rev-vdW-DF2 gives the surface reaction CF<sub>3</sub>_ads → CF<sub>2</sub>_ads + F_ads on single-crystal Cu(111) a C-F distance in the transition state (breaking bond) of 2.24 Å, a magnitude of the transition state's imaginary frequency (rigid slab) of 121 cm-1, a net Bader charge on the adsorbate in the transition state of -0.70 e and a zero-point correction to the forward barrier of -0.05 eV.